First-principles data

crystal	symmetry	system	theory	lowest optical phonon at the zone centre (negative if imaginary) [cm⁻¹]
zirconium triselenide (ZrSe₃)	P2₁/m	+2% axial strain along [010] at fixed cross-section	GFN1-xTB (tight binding)	44.46
VTa₂B₄	Immm	-	PET-OMAD-S (machine-learned potential)	146.0